{"formula": "cubic AlPt7", "sg": "#225", "case": "Hg(Al), 1 out of 4", "xc": "BEEF-vdW", "substitution energy [eV]": 2.53}
{"formula": "Ba2Ga2Pd", "case": "thin film exposing the (001) face, thickness t ≈ 11 Å (ordered-cell indices), In substitution at the outermost Ga sites", "xc": "DFT-r2SCAN", "work function φ [eV]": 2.67}
{"formula": "tetragonal NbTaW2(110) surface", "sg": "#123", "case": "4.5-Å-thick slab", "xc": "DFT-PBEsol", "remark": "doubtful", "DOS within ~0.2 eV of EF [states/eV per atom]": 1.426}
{"formula": "trigonal GeS2Se2Sn", "sg": "#156", "case": "Ge(i)⁰, periodic cell with 24 atoms", "xc": "TASK", "theoretical largest Eg near the Fermi energy [eV]": 0.619, "theoretical energy gap between occupied and unoccupied states [eV]": 0.000}
{"formula": "tetragonal Hf2Pd9V", "sg": "#123", "xc": "DFT-PBEsol", "unit-cell edge length a [Å]": 3.924, "cell parameter along the c axis [Å]": 11.74}
{"formula": "trigonal Te6Zr5", "sg": "#164", "case": "Sb(Zr) (site 1 of 4), 1 out of 15", "xc": "DFT-HSE06", "substitution energy [eV]": 3.32}
{"formula": "Fe3GaAl", "sg": "R-3m", "case": "Cd substituting for Al, 16.7% Cd", "xc": "DFT-r2SCAN", "DOS within ~0.4 eV of EF [states/eV per atom]": 0.583, "spin polarization around the Fermi energy [%]": -43.46, "total magnetization of the cell [μB]": 38.08, "maximum spin magnetic moment on a single atom [μB]": 2.325}
{"formula": "Y2Rh3Au", "sg": "R-3m", "xc": "DFT-r2SCAN", "DOS within ~0.4 eV of EF [states/eV per atom]": 0.739}
{"formula": "cubic Br6Fr2Pd(111) surface", "sg": "#225", "case": "12.4-Å-thick slab", "xc": "DFT-r2SCAN", "γ_surf [J m⁻²]": 0.09}
{"formula": "rhombohedral KLuO2", "sg": "#166", "xc": "DFT-HSE06", "unit-cell edge length a [Å]": 3.387, "cell parameter along the c axis [Å]": 18.57, "density [g cm⁻³]": 6.644, "average nearest-neighbor distance ⟨dNN⟩ [Å]": 2.388, "shortest interatomic contact [Å]": 2.262}
{"formula": "PtTa2S6", "sg": "C2/m", "case": "sheet, 2 layers", "xc": "HSE06+D3(BJ)", "work function φ [eV]": 5.74}
{"formula": "trigonal IrO6PoRb(11-20) surface", "sg": "#149", "case": "5.5-Å-thick slab", "xc": "DFT-r2SCAN", "remark": "doubtful", "work function φ [eV]": 6.05}